## ZrTaNbRu3 in P4mm
r2SCAN+rVV10 results
volume: 16.2 Å³ per atom